Computed values

| Crystal | System | Method | Remark | Result |
|---|---|---|---|---|
| CO₂* decomposition into CO* and O* on molybdenum (321) precovered with 9.0 CO nm⁻² | A = 1.11 nm² | r2SCAN+rVV10//rev-vdW-DF2 | the same calculation in rev-vdW-DF2 missed its lab check on clean surfaces' barriers; the layer rearranges into a higher form than its reference, and a lower one may exist; the layer has a lower arrangement that the search missed; the barrier may be far too high, as the path may not begin at the reactant's lowest pose; the search may have missed a lower arrangement of the layer | activation barrier from the adsorbed reactant 0.66 eV |
| the reaction Al(CH3)(Cp)* → Al(Cp)* + CH3* on Al-terminated NiAl(100) | - | RPBE//rev-vdW-DF2 | an adsorbate's ring lies on the surface, and has nearly left its metal; the saddle is mainly another motion than the bond's breaking | activation barrier from the adsorbed reactant 0.85 eV |
| CH₃OH(ads) → CH₃(ads) + OH(ads) on EtCp-precovered Rh(111) (1.9 (EtCp) per nm²) | A = 1.57 nm² | RPBE//rev-vdW-DF2 | - | activation barrier from the adsorbed reactant 2.32 eV; reverse activation barrier from the separately adsorbed products 2.01 eV; energy of the transition state relative to the gas-phase reactant 2.34 eV |
| IrCl(CO)₃(ads) → Ir(CO)₃(ads) + Cl(ads) on Ir(111) at an O precoverage of 7.8 nm⁻² | A = 1.03 nm² | r2SCAN+rVV10//rev-vdW-DF2 | the same calculation in rev-vdW-DF2 missed its lab check on clean surfaces' barriers | activation barrier from the adsorbed reactant 0.83 eV; energy of the transition state relative to the gas-phase reactant -1.69 eV; energy of the transition state less that on the clean surface, both relative to the gas 2.07 eV |
| the reaction SiH2Cl2* → SiH2Cl* + Cl* on Ni/Si-terminated NiSi(111) precovered with 8.6 CO per nm² | 1.16 nm² cell | RPBE//rev-vdW-DF2 | the surface itself rearranges; the barrier may be too high, as the path starts above the reactants' lowest state; the layer rearranges into a higher form than its reference, and a lower one may exist; the reactant is unbound in this method, so this means little | activation barrier from the adsorbed reactant 3.88 eV |
| elementary step Al(C₂H₅)F* + * → AlF* + C₂H₅* on Al-terminated Ni₂Al₃(10-11) | - | optB88-vdW//rev-vdW-DF2 | the same calculation in rev-vdW-DF2 missed its lab check; the barrier may be too low, as DFT didn't follow the whole path | activation barrier from the adsorbed reactant 0.41 eV |
| reaction chd* → cyclo[CH2CHCHCHCHCH]* + H* on Ru(0001) precovered with 1.9 (MeCp) per nm² | 1.59 nm² cell, chd: 1,3-cyclohexadiene | rev-vdW-DF2 | this method missed its lab check on clean surfaces' barriers | activation barrier from the adsorbed reactant 0.17 eV |
| elementary step Al(N(CH₃)₂)F* → Al(N(CH₃)₂)* + F* on Al-terminated D0_23 ZrAl₃(110) | - | rev-vdW-DF2 | this method missed its lab check | activation barrier from the adsorbed reactant 0.71 eV |
| reaction Cu(Me-amd)* → Cu* + Me-amd* on Al/Cu-terminated η2-CuAl(001) (axes b < c < a) | Me-amd: N,N'-dimethylacetamidinate | optB88-vdW//rev-vdW-DF2 | the same calculation in rev-vdW-DF2 missed its lab check | activation barrier from the adsorbed reactant 0.37 eV; energy of the transition state relative to the gas-phase reactant -4.23 eV |
| surface step Si₂H₆* → SiH₃SiH₂* + H* on the Si-terminated (011) facet of MnP-structured RhSi (axis convention b < a < c) at 12.6 Si/nm² precoverage | A = 1.58 nm² | r2SCAN+rVV10//rev-vdW-DF2 | the same calculation in rev-vdW-DF2 missed its lab check on clean surfaces' barriers; the search may have missed a lower arrangement of the layer | activation barrier from the adsorbed reactant 0.28 eV; reverse activation barrier from the separately adsorbed products 1.28 eV; energy of the transition state relative to the gas-phase reactant -0.15 eV |
| surface reaction SiH₂I₂* → SiHI₂* + H* over CoSi(100) (Co/Si termination) at an acac coverage of 2.6 per nm² | 1.56 nm² cell, acac: acetylacetonate | rev-vdW-DF2 | this method missed its lab check on clean surfaces' barriers; it may split as it lands | activation barrier from the adsorbed reactant 0.18 eV |
| Hf(NH₃)I(a) → Hf(NH₃)(a) + I(a) on HfN(100)-Hf/N | - | RPBE//rev-vdW-DF2 | the top lies below the separated reactants or products | activation barrier from the adsorbed reactant 0.35 eV |
| AlI₃* dissociation to AlI₂* and I* on the Al/Co-terminated CoAl(110) surface at a preadsorbed PF₃ coverage of 3.3 nm⁻² | A = 0.91 nm² | RPBE//rev-vdW-DF2 | an adsorbed state may be short-lived; the layer rearranges into a higher form than its reference, and a lower one may exist | activation barrier from the adsorbed reactant 0.59 eV |
| Al(C₂H₅)₂Cl(a) → Al(C₂H₅)₂(a) + Cl(a) on RuAl(110)-Al/Ru | - | RPBE//rev-vdW-DF2 | - | activation barrier from the adsorbed reactant 0.24 eV; energy of the transition state relative to the gas-phase reactant -0.51 eV |
| the reaction Co(iPr-dad)* → Co(CH3CH(CH3)NCHCNCH(CH3)CH3)* + H* on Co/Si-terminated CoSi2(110) | iPr-dad: 1,4-diisopropyl-1,4-diazabutadiene | RPBE//rev-vdW-DF2 | the barrier may be too low, as DFT didn't follow the whole path; the barrier may be far too high, as the path may not begin at the reactant's lowest pose | activation barrier from the adsorbed reactant 0.67 eV |
| reaction Al(C2H5)3* → Al(C2H5)2* + C2H5* on Al-terminated γ-TiAl(110) precovered with 17.5 F per nm² | A = 1.37 nm² | RPBE//rev-vdW-DF2 | the surface itself rearranges; the layer has a lower arrangement that the search missed; the barrier may be too high, as the path starts above the reactants' lowest state; the search may have missed a lower arrangement of the layer; may include a further rebuilding of the surface | activation barrier from the adsorbed reactant 0.90 eV |
| cleavage of one Br atom from adsorbed ScBr₂ to form ScBr* and Br* on the Sc/Si termination of ScSi(010) (axes chosen so that c < a < b) | - | RPBE//rev-vdW-DF2 | - | activation barrier from the adsorbed reactant 1.15 eV |
| the reaction Al(CH3)2Cl* → Al(CH3)Cl* + CH3* on Al-terminated Al3Ti(110) precovered with 6.4 I per nm² | 1.4 nm² cell | r2SCAN+rVV10//rev-vdW-DF2 | the same calculation in rev-vdW-DF2 missed its lab check on clean surfaces' barriers; the surface itself rearranges; the layer rearranges into a lower form than its reference; an adsorbed state may be short-lived; the layer has a lower arrangement that the search missed; the barrier may be too high, as the path starts above the reactants' lowest state; counts from the reactant's rearranged layer; the top may be too high, as its layer is in a higher form than the reactant's; DFT didn't follow the whole path | activation barrier from the adsorbed reactant 1.88 eV |
| IrH(PF₃)₄* → IrH(PF₃)₃* + PF₃* on Si-terminated IrSi(011) (b < a < c) | - | r2SCAN+rVV10//rev-vdW-DF2 | the same calculation in rev-vdW-DF2 missed its lab check | activation barrier from the adsorbed reactant 0.16 eV; energy of the transition state relative to the gas-phase reactant -1.09 eV |
| SiClF₂* ⟶ SiF₂* + Cl* on the Si-terminated ZrSi₂(021) surface (c < a < b) | - | rev-vdW-DF2 | this method missed its lab check | activation barrier from the adsorbed reactant 0.52 eV |